First-principles data

BEEF-vdW run on monoclinic Mg7Si4O14(OH)2 (C2, #5) finished: E_f = -2.62 eV per atom